According to DFT (r2SCAN), O vacancy near the amorphous La₂O₃/amorphous HfO₂ interface (5.2 Å into the amorphous HfO2 from interface 2, at a site bonded to 3 Hf, Fermi level at the VBM of amorphous La2O3, against O2 molecules) (remark: one site in one model; not converged with the cell's size; not checked against measurements) has a formation energy of the defect with charge q = 0 of 6.55 eV.

At the r2SCAN+rVV10//rev-vdW-DF2 level, CH₃O on Ru(101̄5) precovered with 1.8 ethylbenzene molecules per nm² (1.69 nm² cell, PhEt: ethylbenzene) (remark: the same calculation in rev-vdW-DF2 missed its lab check on clean surfaces) shows a formation energy referenced to gas-phase CH₄, H₂O and H₂ of 0.07 eV.

At the HISS level, a Ga vacancy near the interface of a HfO₂ layer on a GaN(0001) substrate (6.1 Å into the GaN from interface 1, the Ga face, (0001), of GaN against HfO2, at a site bonded to 4 N, Fermi level at the VBM of GaN, against α-Ga) (remark: one site in one model; a hybrid's energy for a metal is a doubtful reference; not checked against measurements) shows a formation energy of the defect with charge q = 0 of 7.96 eV, a formation energy of the defect with charge q = -1 of 9.76 eV and a formation energy of the defect with charge q = -2 of 11.98 eV.

According to DFT (r2SCAN), an O vacancy near the Al₂O₃/As-terminated In₀.₅Ga₀.₅As(001) interface (1.3 Å into the amorphous Al2O3 from interface 2, the lower As-terminated (001) face of In0.5Ga0.5As against Al2O3, at a site bonded to 3 Al, Fermi level at the VBM of In0.5Ga0.5As, against O2 molecules) (remark: one site in one model; includes a wider rearrangement of the stack; not converged with the cell's size; a lower structure may be missing; not checked against measurements) has a formation energy of the defect with charge q = +2 of 5.38 eV.

According to hybrid DFT (HSE06), a Si vacancy near the interface of SiO2 on Si0.5Ge0.5(001) strained to Si (0.9 Å into the Si0.5Ge0.5 from interface 1, at a site bonded to 1 Ge + 2 O + 1 Si, Fermi level at the VBM of Si0.5Ge0.5, against Si) (remark: one site in one model; the defect moves or rebonds away from this site; not converged with the cell's size; not checked against measurements) has a formation energy of the defect with charge q = 0 of 0.79 eV.

According to RPBE//rev-vdW-DF2, SiHI₂ adsorbed on the Cl-precovered (6.9 nm⁻²), Ni/Si-terminated NiSi(111) surface (1.16 nm² cell) (remark: the same calculation in rev-vdW-DF2 missed its lab check on clean surfaces) has a formation energy referenced to gas-phase HI, SiH₄ and H₂ of 0.12 eV.

At the DFT (r2SCAN) level, a Si vacancy near the interface of nitrided SiO2 on Si0.75Ge0.25(110) strained to Si (2.7 Å into the Si0.75Ge0.25 from interface 1, at a site bonded to 2 Ge + 2 Si, Fermi level at the VBM of Si0.75Ge0.25, against Si) (remark: one site in one model; a nearby site is lower; a lower state of another sort isn't counted; the defect moves or rebonds away from this site; includes a wider rearrangement of the stack; its rebonding leaves an atom further out short of a bond; not checked against measurements) shows a formation energy of the defect with charge q = 0 of 2.96 eV.

According to DD-PBE0, a-In-Sn-Zn-O (In:Sn:Zn = 1:1:1) containing an H_i defect (mean over sites, Fermi level at the conduction band minimum, against ½H2) (remark: a learned potential made the glass; not checked against measurements; some of its traps are shallow in r2SCAN, and may ionise in a larger cell) has a formation energy at charge -1 of 0.46 eV.

According to hybrid DFT (HSE06), a Si vacancy near the SiO₂/4H-SiC(11̄00) interface (3.8 Å into the 4H-SiC from interface 2, at a site bonded to 4 C, Fermi level at the VBM of 4H-SiC, against Si) (remark: one site in one model; the defect moves or rebonds away from this site; not checked against measurements) has a formation energy of the defect with charge q = +2 of 4.01 eV, a formation energy of the defect with charge q = +1 of 5.22 eV and a formation energy of the defect with charge q = 0 of 7.11 eV.

According to HISS, near-interface Ge_In in an a-HfO₂/a-In₃GaZn₂O₈ stack (0.7 Å into the amorphous In3GaZn2O8 from interface 2, at a site bonded to 6 O, Fermi level at the VBM of amorphous In3GaZn2O8, against Ge and tetragonal In) (remark: one site in one model; a hybrid's energy for a metal is a doubtful reference; not checked against measurements) has a formation energy of the defect with charge q = +1 of -2.44 eV, a formation energy of the defect with charge q = 0 of 1.98 eV and a formation energy of the defect with charge q = -1 of 5.31 eV.

According to RPBE//rev-vdW-DF2, CH₂C(C)CH on η2-CuAl(001) with mixed Al/Cu termination (cell axes ordered b < c < a) (remark: the same calculation in rev-vdW-DF2 missed its lab check) has a ΔE_form (ref. CH₄(g) and H₂(g)) of 6.87 eV.

According to r2SCAN+rVV10//rev-vdW-DF2, Hf(cyclo[CCHCHCHCH])CpCl adsorbed on Hf/N-terminated HfN(100) (remark: the same calculation in rev-vdW-DF2 missed its lab check) has an E_form using solid Hf and CH₄, HCl and H₂ gases as references of 6.60 eV.

At the HISS level, V_N near the Si₃N₄/GaN(11̄00) interface (1.3 Å into the amorphous Si3N4 from interface 2, at a site bonded to 3 Si, Fermi level at the VBM of GaN, against N2 molecules) (remark: one site in one model; not checked against measurements) shows a formation energy of the defect with charge q = 0 of 3.80 eV.

According to hybrid DFT (HSE06), interstitial O near the interface of amorphous HfO2 on amorphous InGaZn4O7 (5.1 Å into the amorphous InGaZn4O7 from interface 2, bonded to 2 Ga + 2 Zn at charge 0, bonded to 2 Ga + 2 Zn at charge -2, Fermi level at the VBM of amorphous InGaZn4O7, against O2 molecules) (remark: one site in one model; the defect moves or rebonds away from this site; not checked against measurements) has a formation energy of the defect with charge q = 0 of 0.85 eV, a formation energy of the defect with charge q = -1 of 2.89 eV and a formation energy of the defect with charge q = -2 of 4.31 eV.

According to HISS, an O vacancy near the amorphous Al₂O₃/β-Ga₂O₃(2̄01) interface (3.4 Å into the amorphous Al2O3 from interface 1, at a site bonded to 3 Al, Fermi level at the VBM of β-Ga2O3, against O2 molecules) (remark: one site in one model; not checked against measurements) has a formation energy of the defect with charge q = +1 of 1.81 eV and a formation energy of the defect with charge q = 0 of 6.21 eV.

At the DFT (r2SCAN) level, O vacancy near the amorphous ZrO₂/amorphous SiO₂ interface (4.0 Å into the amorphous ZrO2 from interface 2, at a site bonded to 3 Zr, Fermi level at the VBM of amorphous ZrO2, against O2 molecules) (remark: one site in one model; a nearby site is lower; a lower state of another sort isn't counted; a lower structure may be missing; not checked against measurements) shows a formation energy of the defect with charge q = +2 of 1.25 eV.